Simulation summary

formula, method, remark, result
"amorphous germanium-selenium-sulfur (6 at.% Ge, 37 at.% Se and 57 at.% S)", r2SCAN with HSE06's shift, "a learned potential made the glass; this method failed a lab check: Tauc gap, between like materials", calculated Tauc gap 1.993 eV
"amorphous germanium-arsenic-tellurium-selenium (15 at.% Ge, 22 at.% As, 19 at.% Te and 44 at.% Se)", r2SCAN with HSE06's shift, "a learned potential made the glass; this method failed a lab check: Tauc gap, between like materials", calculated Tauc gap 1.236 eV
amorphous Si₃₃.₇B₁.₈O₅₃.₆N₁₁, r2SCAN with HSE06's shift, a learned potential made the glass, calculated Tauc gap 5.702 eV; refractive index at 633 nm 1.547
amorphous Si57Ca43 oxynitride with 28% N, r2SCAN with HSE06's shift, a learned potential made the glass, calculated Tauc gap 5.094 eV; refractive index at 633 nm 1.758
amorphous (Ti₀.₅₉Si₀.₂₉Hf₀.₁₂)O₂, r2SCAN with HSE06's shift, a learned potential made the glass, calculated Tauc gap 4.316 eV; refractive index at 633 nm 2.059
amorphous Al59Si41 oxynitride with 12% N, r2SCAN with HSE06's shift, a learned potential made the glass, calculated Tauc gap 5.676 eV; refractive index at 633 nm 1.638
amorphous Ge39Sb25S21Se15, r2SCAN with HSE06's shift, "a learned potential made the glass; this method failed a lab check: Tauc gap, between like materials", calculated Tauc gap 0.629 eV
amorphous Ti-Nb-Ta-O (cation ratio Ti:Nb:Ta = 43:36:21), r2SCAN with HSE06's shift, a learned potential made the glass, calculated Tauc gap 4.139 eV; refractive index at 633 nm 2.283
amorphous ZTO (Sn:Zn = 65:35), r2SCAN with HSE06's shift, a learned potential made the glass, calculated Tauc gap 2.135 eV; refractive index at 633 nm 2.089
amorphous Ta52La48 oxide, r2SCAN with HSE06's shift, a learned potential made the glass, calculated Tauc gap 5.083 eV; refractive index at 633 nm 2.081
amorphous Hf₂₂.₉La₁₁.₉Si₄.₇O₃₅.₁N₂₅.₄, r2SCAN with HSE06's shift, a learned potential made the glass, calculated Tauc gap 3.531 eV; refractive index at 633 nm 2.294
amorphous Zr-Ta-La-O (cation ratio Zr:Ta:La = 63:20:17), r2SCAN with HSE06's shift, a learned potential made the glass, calculated Tauc gap 5.085 eV; refractive index at 633 nm 2.124